Calculated properties

the reaction Pt(PF3)2* → Pt(PF3)* + PF3* on Si-terminated PtSi(011) (axes b < a < c) by rev-vdW-DF2 → Pt-P bond length in the transition state (breaking bond) 3.22 Å, TS imaginary mode frequency with a frozen slab (absolute value) 37 cm⁻¹, total net Bader charge of the adsorbed species in the TS geometry -0.61 e, ΔZPE‡ (forward) -0.03 eV